{"formula": "ordered In0.5Al1.5O3", "sg": "Cm, monoclinic", "xc": "MACE-MPA-0 (machine-learned potential)", "mean atomic volume [Å^3/atom]": 10.4}
{"formula": "RuPt4Pd", "sg": "P4/mmm", "case": "(110) surface, 5.8 Å film", "xc": "r2SCAN", "work function Φ [eV]": 5.41}
{"formula": "O3SiZn", "sg": "R3c, rhombohedral", "xc": "LDA", "electron band mass [m_e]": 0.34}
{"formula": "FrLiMgTe2 (francium lithium magnesium telluride)", "sg": "I-4m2, tetragonal", "case": "(100) surface, 6.9-Å-thick slab", "xc": "r2SCAN", "surface energy γ [J m⁻²]": 0.46}
{"formula": "LaYRhCu intermetallic", "case": "(110)-cut slab, around 10 angstroms thick, outermost lanthanum swapped out for scandium", "xc": "HSE06", "remark": "doubtful", "D(E) averaged from about 0.2 eV below to about 0.2 eV above EF [states/eV per atom]": 0.730}
{"formula": "(100)-oriented ordered CuIn0.5Al0.5Se2 surface", "sg": "I-42m, tetragonal", "case": "5.7-Å-thick slab", "xc": "vdW-DF2", "CBM depth below vacuum [eV]": 4.30}
{"formula": "AlGeTe3", "sg": "P-31m, trigonal", "xc": "PBEsol+D3(BJ)", "electron band mass [m_e]": 0.11}
{"formula": "Pb3Zr2TiO9 (lead zirconium titanium oxide)", "sg": "P3m1, trigonal", "case": "Li_i^0, 30-site supercell", "xc": "SOGGA", "remark": "doubtful", "net μ_spin per cell [μB]": 0.099, "largest on-site spin moment [μB]": 0.054}
{"formula": "BaRu2O6 (barium ruthenium oxide)", "sg": "Pbam, orthorhombic", "case": "(100) surface, 6.0-Å-thick slab", "xc": "r2SCAN", "D(E) averaged from about 0.2 eV below to about 0.2 eV above EF [states/eV per atom]": 0.499}
{"formula": "Ag2HgSiS4", "sg": "I-42m", "xc": "r2SCAN", "hole eff. mass (directional harmonic avg.) [m_e]": 0.934, "polycrystalline shear modulus in the Voigt-Reuss-Hill approximation [GPa]": 16.46, "Young's modulus (Voigt–Reuss–Hill average) [GPa]": 45.43, "single-crystal elastic constant C11 [GPa]": 77.93, "single-crystal elastic constant C12 [GPa]": 56.54, "single-crystal elastic constant C13 [GPa]": 55.00}
{"formula": "La3FeAl3Si2 (lanthanum iron aluminum silicide)", "sg": "P-62m, hexagonal", "case": "(10-10) surface, 6.1-Å-thick slab", "xc": "PBEsol+SOC", "remark": "doubtful: it includes the strain energy of another functional's geometry", "surface energy γ [J m⁻²]": 1.28}
{"formula": "In6GaSn2", "sg": "C2/m", "case": "(100) surface, 18.6 Å film", "xc": "optB88-vdW", "work function Φ [eV]": 4.25}
{"formula": "Zr5Ru intermetallic", "sg": "P4/mmm, tetragonal", "case": "(110) surface, 9.2-Å-thick slab", "xc": "PBEsol", "D(E) averaged from about 0.2 eV below to about 0.2 eV above EF [states/eV per atom]": 1.196}
{"formula": "MnRh6Al5 intermetallic", "sg": "Cmmm, orthorhombic", "case": "(010) surface, 12.6-Å-thick slab", "xc": "LDA", "D(E) averaged from about 0.2 eV below to about 0.2 eV above EF [states/eV per atom]": 0.469, "spin polarization near the Fermi level [%]": 16.51, "largest on-site spin moment [μB]": 3.468}
{"formula": "InGa2AlSe6", "sg": "C2/c", "xc": "r2SCAN", "computed lowest direct band-gap energy E_dir [eV]": 0.677}
{"formula": "Ga8P2As3Sb3", "sg": "Pm", "case": "Ge substituting for Ga (site 1 of 8), 1 in 16", "xc": "optB88-vdW", "computed energy gap between occupied and unoccupied states [eV]": 0.000}
{"formula": "Nb2CSb", "sg": "R-3m", "xc": "MS-PBEl", "D(E) averaged from about 0.2 eV below to about 0.2 eV above EF [states/eV per atom]": 0.676, "mean Fermi speed [10⁵ m/s]": 4.278}
{"formula": "RhPd3 intermetallic", "sg": "I4/mmm, tetragonal", "case": "Co_Pd (site 1 of 2), 1 out of 24", "xc": "r2SCAN", "D(E) averaged from about 0.4 eV below to about 0.4 eV above EF [states/eV per atom]": 1.086, "spin polarization near the Fermi level [%]": -29.73, "net μ_spin per cell [μB]": 22.11, "largest on-site spin moment [μB]": 2.410}
{"formula": "Ag3Zn4Al4 intermetallic", "sg": "P-1, triclinic", "xc": "HSEsol", "D(E) averaged from about 0.4 eV below to about 0.4 eV above EF [states/eV per atom]": 0.257}
{"formula": "(100)-oriented AgSbSe3 surface", "sg": "C2/m, monoclinic", "case": "13.6-Å-thick slab", "xc": "MS1", "work function Φ [eV]": 5.24}
{"formula": "PtFeO2 (platinum iron oxide)", "sg": "R-3m, rhombohedral", "case": "(11-20) surface, 4.2-Å-thick slab", "xc": "PBEsol", "remark": "doubtful", "work function Φ [eV]": 4.61}
{"formula": "ordered In2BiSe0.5S0.5", "sg": "F222, orthorhombic", "xc": "r²SCAN+rVV10", "D(E) averaged from about 0.4 eV below to about 0.4 eV above EF [states/eV per atom]": 0.294}
{"formula": "(010)-oriented ordered Cd0.2Hg0.6Zn0.2Se surface", "sg": "Imm2, orthorhombic", "case": "8.5-Å-thick slab", "xc": "PBEsol", "ionisation energy [eV]": 5.37}
{"formula": "Ni2AgSn intermetallic", "sg": "Ama2, orthorhombic", "case": "(100) surface, 6.6-Å-thick slab", "xc": "r²SCAN+SOC", "computed band gap [eV]": 0.00}